Within r2SCAN+SOC, Nb-site Hf (Hf_Nb) in Mo2Nb2C3 (space group C2/m) (1 out of 8) is found to have a N(E) within ~0.4 eV of EF of 0.387 states/eV per atom.
Within HSEsol, Al6CuLa2Si4 (space group R-3m) is found to have a N(E) within ~0.4 eV of EF of 0.228 states/eV per atom.
Hf2Te3 (space group R-3) was studied in r2SCAN+D3(BJ), where its N(E) within ~0.4 eV of EF equals 0.447 states/eV per atom.
Bi3Sn3Cu5Au (space group P3m1) was studied in optB86b-vdW, where its N(E) within ~0.4 eV of EF equals 0.394 states/eV per atom.
Ag-site Li (Li_Ag) in AgAuLa6 (space group C2/m) (1 out of 4) was studied in r2SCAN meta-GGA, where its N(E) within ~0.4 eV of EF equals 1.169 states/eV per atom.
Neutral antisite Co on the Hf sublattice (Co_Hf) in Co5Hf (space group F-43m) (periodic cell with 24 atoms) was studied in DFT-LDA, where its N(E) within ~0.4 eV of EF equals 1.491 states/eV per atom, its spin polarization near the Fermi level equals -62.63 %, its total magnetic moment per cell equals 29.96 Bohr magnetons and its maximum local spin moment equals 1.726 Bohr magnetons.
InAu2Gd (space group Fm-3m) was studied in BEEF-vdW, where its N(E) within ~0.4 eV of EF equals 0.691 states/eV per atom, its spin polarization near the Fermi level equals -46.57 % and its maximum local spin moment equals 6.766 Bohr magnetons.
Pt3Co2 (space group I4/mmm) was studied in DFT (PBEsol), where its N(E) within ~0.4 eV of EF equals 1.091 states/eV per atom, its spin polarization near the Fermi level equals -47.60 % and its maximum local spin moment equals 1.950 Bohr magnetons.
A neutral S self-interstitial (S_i) in Ba2S (space group P4/nmm) (periodic cell with 24 atoms) was studied in r2SCAN+SOC, where its N(E) within ~0.4 eV of EF equals 0.724 states/eV per atom.
Within r2SCAN+rVV10, In4NAs3 (space group Amm2) is found to have a N(E) within ~0.4 eV of EF of 0.153 states/eV per atom.
Co substituting for Pt in VPt2Pd6 (space group Fmmm) (1 in 6) was studied in r2SCAN meta-GGA (remark: doubtful), where its N(E) within ~0.4 eV of EF equals 0.937 states/eV per atom, its spin polarization near the Fermi level equals -15.82 %, its total magnetic moment per cell equals 2.586 Bohr magnetons and its maximum local spin moment equals 2.347 Bohr magnetons.
Y-site Lu (Lu_Y) in CuYP (space group I4_1md) (1 out of 10) was studied in vdW-DF2, where its N(E) within ~0.4 eV of EF equals 0.420 states/eV per atom.
Within AM05, ordered LaNiGe0.5Si0.5 (space group P-6m2) is found to have a N(E) within ~0.4 eV of EF of 0.931 states/eV per atom.
CoFe3Mn6Ge6 (space group P312) was studied in DFT (PBEsol), where its N(E) within ~0.4 eV of EF equals 0.845 states/eV per atom, its spin polarization near the Fermi level equals -46.09 %, its maximum local spin moment equals 2.861 Bohr magnetons and its enthalpy of mixing ΔH_mix from the P63/mcm end members Mn3Fe2Ge3 and Mn3Co2Ge3 equals 9.051 meV per atom.
The neutral Zr vacancy (V_Zr) (site 1 of 4) in Ga4Zr8CN3 (space group P-3m1) (periodic cell with 48 atoms) was studied in r2SCAN meta-GGA, where its N(E) within ~0.4 eV of EF equals 0.347 states/eV per atom.
P-site As (As_P) in NiYP2 (space group I-4m2) (1 out of 18) was studied in DFT-LDA, where its N(E) within ~0.4 eV of EF equals 0.341 states/eV per atom.